We ran HSE06-D3(BJ)//r²SCAN+rVV10 on the reaction Al(tfac)3* → Al(tfac)3(g) (tfac = trifluoroacetylacetonate) at the added Al atom (originally bonded to 5 F) on α-AlF$_{3}$(01$\bar{1}$2) + 1 AlF$_{3}$ (1.92 nm² supercell) (remark: not checked against measurements; a state may be metastable) and found that its desorption energy of the etch product is 3.24 eV. We ran r²SCAN with a full core hole on an O atom (neighbours Ga at 1.76 Å (which has 3 O), In at 2.06 Å (6 O), Zn at 2.17 Å (5 O); 3.11 Å from the defect) at an O vacancy (charge +2; the missing O was bonded to 2 In and 2 Ga; nearest metals Ga at 2.4 Å, In at 2.5 Å, Ga at 2.6 Å, In at 2.9 Å and In at 3.6 Å) in amorphous phase of In-Ga-Zn-O with 2:3:1 cation stoichiometry (smeared by 1 eV, energy axis anchored to the peak position measured for ZnO) (remark: not checked against measurements; a learned potential made the glass) and found that its peak cross-section of the O K-edge absorption (1st of 5 peaks) is 0.40 Mb, its peak cross-section of the O K-edge absorption (2nd of 5 peaks) is 0.74 Mb, its peak cross-section of the O K-edge absorption (3rd of 5 peaks) is 0.74 Mb, its peak cross-section of the O K-edge absorption (4th of 5 peaks) is 0.84 Mb and its peak cross-section of the O K-edge absorption (5th of 5 peaks) is 0.45 Mb. We ran r²SCAN on HSE06 geometries on a tantalum dopant on a hafnium site (Ta$_{Hf}$) in HfZrO$_{4}$ (HZO) (Pc) (polar orthorhombic phase, Hf and Zr in alternate (001) planes, charge 0, spin 1/2, about C1 symmetry, nucleus: Zr with 7 O at 2.04 to 2.26 Å, 3.46 Å from the atom with the most spin) (remark: hardly checked against measurements for such a metal; the isotropic part lacks core polarization; in a test radical the isotropic part was over 25% off the all-electron value) and found that its axial ⁹¹Zr hyperfine coupling b (A∥ = a + 2b) is -0.54 MHz. We ran r²SCAN on r²SCAN+rVV10 geometries on a C atom (bonded to H, N and C; one of 2 alike) of intact adsorbed pyridine on clean α-Al$_{2}$O$_{3}$(1$\bar{1}$02) slab (surface coverage 0.82 nm⁻²) and found that its Bader charge of C (ground state) is 0.44 e and its range of the initial-state C 1s shifts over the like atoms (highest less lowest) is 0.22 eV. When Pb diffusion in bulk Rh is calculated with RPBE (remark: the same calculation in r2SCAN missed its lab check), the migration barrier of the pair of substitutional Pb and a vacancy on Rh sites is 1.80 eV. We ran HSE06 (partly with r²SCAN force constants) + T-matrix and Boltzmann transport on a lead dopant on a silicon site (Pb$_{Si}$) in beta-silicon nitride (direction-averaged value for charge-neutral defects) (remark: the same calculation in r2SCAN missed its lab check; this method makes the pure crystal's conductivity far too high; a defect's relative effect may be much too large) and found that its threshold defect concentration (lowering the lattice thermal conductivity at 300 K by 10%) is 1.3e+18 cm⁻³ and its threshold defect concentration (lowering the lattice thermal conductivity at 300 K by 50%) is 2.5e+19 cm⁻³. We ran ωB97M-V/SMD//B3LYP-D4 on Sn-O bond cleavage of the Sn(OH)$_{3}$-OZn(OH)(H$_{2}$O)$_{2}$ cluster for an oxide of In, Ga, Zn or Sn such as IGZO or ITO, by H$_{3}$PO$_{4}$ in aqueous solution (explicit solvation by 3 further H2O, 1 mol dm⁻³ etchant, mechanism in which the metal first coordinates the new ligand) (remark: this method missed its lab check; in ωB97M-V/SMD it lies below a neighboring minimum, so is no barrier from that side; includes the metal's uptake of water; the metal may hold too few waters; forms with a further bridge, which can be much lower, were left out) and found that its Gibbs energy of the second transition state relative to the separated reactants (H transfer, 25 °C) is -139.4 kJ/mol. We ran harmonic transition-state theory on rev-vdW-DF2 on CH$_{3}$CH$_{2}$I* → C$_{2}$H$_{5}$* + I* on Ir(111) precovered with 7.8 Cl/nm² (supercell area of 1.03 nm²) (remark: this method missed its lab check on clean surfaces' barriers; the barrier may be too high, as the path starts above the reactants' lowest state; the layer rearranges into a higher form than its reference, and a lower one may exist; the search may have missed a lower arrangement of the layer; a lower path, on which other bonds change too, may exist) and found that its log10 of the forward rate constant in s⁻¹ (200 °C) is -3.9, its log10 of the forward rate constant in s⁻¹ (300 °C) is -1.0, its log10 of the forward rate constant in s⁻¹ (400 °C) is 1.1 and its log10 of the reaction probability per collision from the gas (300 °C, if the layer doesn't block it) is -14.2. When atomic N adsorbed on GaN(10-10), with one NH2 on each top Ga and one H on each top N (coverage 1.01 per nm², reacted: N2H2 (with NH2 from the surface, on Ga)) is calculated with RPBE-D3//r²SCAN+rVV10 (remark: not checked against measurements; other products may be lower), the reactive adsorption energy from the gas (negative if exothermic) is -2.77 eV. We ran ωB97X-D3(BJ) on the protonolysis reaction Ta(OH)Cl$_{4}$(g) + H$_{2}$O(g) → Ta(OH)$_{2}$Cl$_{3}$(g) + HCl(g) and found that its Ta-Cl distance (reacting bond in the first reactant) is 2.28 Å, its Ta-Cl Mayer bond order (reacting bond in the first reactant) is 1.19, its Hirshfeld charge on the Ta in the first reactant is 0.68 e, its H-O distance (reacting bond in the second reactant) is 0.96 Å and its H-O Mayer bond order (reacting bond in the second reactant) is 1.00. We ran LAK on r²SCAN geometries on Si3Ge (P-4m2) with Te on 0.694% of the Si sites (2.5×10²⁰ cm⁻³) (ordered alloy, periodic array of neutral dopants, site beside 2 Si and 2 Ge, at the undoped r2SCAN lattice, site symmetry mm2, no spin-orbit coupling) (remark: not checked against measurements; another form is close in energy, and other methods may prefer it; its carriers are neither clearly free nor bound) and found that its band velocity relative to the undoped band's (corrected for the array's band folding, conduction band, at the level that one electron per dopant would reach) is 0.94, its spectral weight kept by the unfolded band (conduction band, at the level that one electron per dopant would reach) is 74 %, its share of the band on Te (conduction band, at the level that one electron per dopant would reach) is 5.9 % and its share of the band on the replaced atom before doping (conduction band, at the level that one electron per dopant would reach) is 0.5 %. When a Ga atom (neighbours O at 1.83, 1.86 and 1.87 Å; H at 1.55 Å; nearest metal Ga at 3.04 Å; 1.55 Å from the defect) at an O vacancy with one H 2.9 Å away (charge -1; as H on metal; the missing O was bonded to 3 Ga; the metals nearest to the vacant site are Ga at 1.3 Å, Ga at 1.6 Å, Ga at 2.6 Å, Ga at 3.5 Å and Ga at 3.5 Å) in amorphous Ga2O3 is calculated with r2SCAN meta-GGA (remark: such values missed their lab check; a learned potential made the glass; metals trap two of the electrons), the quadrupole coupling C_Q of ⁷¹Ga is 15.1 MHz and the field-gradient asymmetry η is 0.88. When an F atom (bonded to In of the surface; F-surface In 2.09 Å) of reacted ClF3 (split into ClF2O (with O from the slab, on In) and F (on In)) on non-crystalline InGaZnO$_{4}$ carrying 6.9 OH per nm² of surface (surface coverage 0.86 nm⁻²) is calculated with HSE06 ΔSCF on r²SCAN+rVV10 geometries (remark: not checked against measurements; one small patch, and a learned potential made the glass; the surface is metastable, as it has a lower form; other products may be lower), the core-level F 1s binding-energy shift (relative to F bonded to Cl in gaseous ClF3, a mean over 3 such atoms) is -5.40 eV. When the reaction TaBr5* → TaBr4* + Br* on Si-terminated TaSi2(10-12) precovered with 11.8 Si per nm² (1.53 nm² cell) is calculated with rev-vdW-DF2, the Ta-Br distance in the transition state (breaking bond) is 4.03 Å, the magnitude of the transition state's imaginary frequency (rigid slab) is 15 cm-1, the net Bader charge on the adsorbate in the transition state is -0.51 e and the zero-point correction to the forward barrier is 0.00 eV. We ran r²SCAN+rVV10 on an adsorbed Au monomer on ML 1T-HfSe$_{2}$ (remark: this method missed its lab check on barriers; may depend on the cell and k-mesh) and found that its hopping diffusion barrier in the easiest direction is 0.175 eV. We ran RPBE//rev-vdW-DF2 on Mo(N(CH$_{3}$)$_{2}$)4* ⟶ Mo(N(CH$_{3}$)$_{2}$)3* + N(CH$_{3}$)$_{2}$* over Mo(321) with preadsorbed O at 10.8 atoms nm⁻² (supercell area of 1.67 nm²) (remark: the layer rearranges into a higher form than its reference, and a lower one may exist; the barrier may be far too high, as the path may not begin at the reactant's lowest pose) and found that its activation barrier from the adsorbed reactant is 0.75 eV. We ran r²SCAN ΔSCF on r²SCAN+rVV10 geometries on a C atom (in C16H40N4Ta; bonded to 2 H, N and C; one of 6 alike) of reacted Ta(NtBu)(NEt2)3 (turned into C16H40N4Ta (with H from the slab, on O)) on HfO$_{2}$($\bar{1}$11) (monoclinic, hydroxylated, 2.3 terminal OH nm⁻² + 2.3 bridging OH nm⁻²) (surface coverage 0.57 nm⁻²) (remark: not checked against measurements; other products may be lower) and found that its core-level C 1s binding-energy shift (relative to C bonded to 2 H, N and C in gaseous Ta(NtBu)(NEt2)3, a mean over 6 such atoms) is -0.49 eV, its initial-state part of the C 1s shift (relative to C bonded to 2 H, N and C in gaseous Ta(NtBu)(NEt2)3, a mean over 6 such atoms) is 0.45 eV and its final-state (screening) part of the C 1s shift (relative to C bonded to 2 H, N and C in gaseous Ta(NtBu)(NEt2)3, a mean over 6 such atoms) is -0.94 eV. When intact adsorbed NEt3 on hydroxylated anatase TiO2(001), with 4.7 terminal OH per nm² (coverage 0.78 per nm²) is calculated with r²SCAN on r²SCAN+rVV10 geometries (remark: the real surface's full reconstruction is left out; at best metastable, as a reacted form is lower), the shift of the vacuum level by the adsorbate (relative to the adsorbate-free surface) is -0.66 eV. We ran r²SCAN+rVV10 on a Pca2_1 Hf$_{0.5}$Zr$_{0.5}$O$_{2}$(111) ferroelectric capacitor with Rh(111) electrodes under short-circuit boundary conditions (6 cation planes thick, ordered alloy, fcc Rh strained to fit the film, abrupt single-domain model, polarization counted from cubic fluorite, with 1/2 O added and 1/2 H added for each outermost cation at its top interface) (remark: not checked against measurements) and found that its difference between the polarities in the two interfaces' mean electron barrier (polarized up minus down) is 0.10 eV, its energy difference between the polarities (polarized up minus down) is -0.34 J/m² and its voltage on the top electrode that makes both polarities equally stable (to first order) is 0.50 V. We ran r²SCAN on HSE06 geometries on substitutional beryllium (Be$_{Si}$) in diamond cubic silicon (Fd$\bar{3}$m) (charge -1, spin 1/2, about Cs symmetry, nucleus: Si with 1 Be at 2.21 Å and 3 Si at 2.35 to 2.38 Å, 3.64 Å from the atom with the most spin, mean of 2 alike) (remark: probably depends on the cell's size; the isotropic part lacks core polarization) and found that its isotropic ²⁹Si hyperfine coupling a is -10.8 MHz and its axial ²⁹Si hyperfine coupling b (A∥ = a + 2b) is -3.46 MHz. When a magnesium dopant on a silicon site (Mg$_{Si}$) in 3C-silicon carbide (3C polytype, charge +1, spin 3/2, about Td symmetry, nucleus: Si with 4 C at 1.88 Å, 4.61 Å from the atom with the most spin, mean of 12 alike) is calculated with r²SCAN on HSE06 geometries, the net spin on the atom (in its Voronoi cell) is 0.005 electrons. When the aqueous conversion of [Mn(C2H7NO)(OH)(H2O)3]⁺ (octahedral, sextet, ligand bound by 1 alcohol OH and 1 amine N, protonated at coordinated alcohol O) to [Mn(C2H7NO)(OH)(H2O)4]⁺ (octahedral, sextet, ligand bound by 1 amine N, protonated at alcohol O) (balanced by liquid water; ligand, in any protonation state: ethanolamine) is calculated with ωB97M-V/SMD//B3LYP-D4 with no outer waters (remark: not checked against measurements), the standard Gibbs energy change at 25 °C is 3.2 kJ/mol. We ran CCSD(T)//ωB97X-D3(BJ) on gaseous Co(CO)3(NO) (name: tricarbonyl(nitrosyl)cobalt) (remark: not checked against measurements; a large triples correction) and found that its adiabatic ionization energy is 8.28 eV. When a phosphorus interstitial (P$_{i}$) in PtAl$_{2}$ (platinum dialuminide) (Fm$\bar{3}$m) (ground-state site, P displaces host Pt from its site, 8-fold Al coordination, ejected Pt off the lattice, P from gaseous P2) is calculated with PBEsol on rescaled r²SCAN geometries (remark: not checked against measurements; the lowest interstitial has a host atom off its site, which may take a high barrier to reach; in the undisturbed crystal it would dissolve less, bind to vacancies much more strongly and perhaps move faster), the solution energy (without zero-point energy) is -1.29 eV and the solution energy (with zero-point energy from r2SCAN) is -1.28 eV. When the etch step (*Ge)2Ge(OH)2 + H2O(g) → (*Ge)Ge(OH)3 + *GeH (H2O breaking the Ge-Ge back bond; once the site has reacted with 1 H2O) on hydrogen-passivated Ge(100)-2×1 surface with one hydrogen atom on each dimer atom (cell area 1.28 nm²) is calculated with HSE06-D3(BJ)//r²SCAN+rVV10 (remark: r2SCAN+rVV10 missed its lab check on barriers), the activation barrier (from the adsorbed state) is 1.72 eV, the transition-state energy (relative to the separated reactants) is 1.24 eV and the reverse barrier is 0.93 eV. When Zn on Hf's site near the interface of amorphous HfO2 on amorphous InGa3Zn2O8 (1.3 Å into the amorphous HfO2 from interface 2, at a site bonded to 6 O) is calculated with HSE06 hybrid DFT (remark: one site in one model; a broken-symmetry spin state; this method missed its lab check), the effective correlation energy U (charge 0) is 0.61 eV. We ran HSE06-D3(BJ)//r²SCAN+rVV10 on the reaction AsH2C(CH3)3(g) → AsHC(CH3)3* + H* (dissociative adsorption; AsHC(CH3)3 goes to the Ga atom and H to the As atom) at the two atoms of one dimer (bare Ga and bare As) on clean (001) surface of GaAs in the c(4×4)α reconstruction (for the centre dimer of a block in a cell of 1.28 nm²) (remark: not checked against measurements) and found that its adsorption energy before reaction (negative if bound) is -1.37 eV and its reaction energy (from the separated reactants to the product) is -1.11 eV. When the insertion Sn(CH$_{3}$)$_{4}$(g) + SiHCl(g) → Sn(SiHClCH$_{3}$)(CH$_{3}$)$_{3}$(g) is calculated with PBE0-D3(BJ)//ωB97X-D3(BJ), the reaction enthalpy at 298 K is -248.4 kJ/mol. We ran r2SCAN meta-GGA on Na migration by the vacancy mechanism in IrO2 (P42/mnm) (on Ir's site, paired with a vacancy of Ir) (remark: this method missed its lab check; a structure wasn't relaxed in its final electronic state; a saddle isn't fully relaxed) and found that its activation energy of diffusion at a fixed vacancy concentration is 3.97 eV. We ran r2SCAN meta-GGA on a-In-Si-O (In:Si = 5:1) containing an H_i defect (avg. over sites) (remark: a learned potential made the glass; not checked against measurements; the RPA puts such levels lower in energy) and found that its transition level below conduction band (+1/-1, counting only the hydride at -1) is -1.20 eV. We ran r²SCAN-D4/SMD//B3LYP-D4 with no outer waters on the reaction [WO$_{3}$(OH)]⁻(aq) + C$_{2}$H$_{5}$NO$_{2}$(aq) ⇌ [WO$_{2}$(C$_{2}$H$_{4}$NO$_{2}$)(OH)$_{2}$]⁻(aq) (ligand, in any protonation state: acetohydroxamate) (remark: not checked against measurements, and ωB97M-V/SMD's mean absolute error on binding constants is 9.3 log units) and found that its log10 of the equilibrium constant at 25 °C is 4.2. We ran RPBE + transition-state theory with a kT/h prefactor on V_O near the interfaces of SiO$_{2}$ on the two polar faces of 4H-SiC (5.2 Å into the amorphous SiO2 from interface 1, the Si face, (0001), of 4H-SiC against SiO2, total charge 0, reaction: Si-Si + NH3 → Si-NH2 + H-Si) (remark: one path at one site in one model; an end point may not be fully relaxed; more than one step, with one saddle converged; not checked against measurements) and found that its log10 of the zero-point-corrected reverse rate per second (at 125 °C) is -14.4 and its log10 of the zero-point-corrected reverse rate per second (at 400 °C) is -3.0.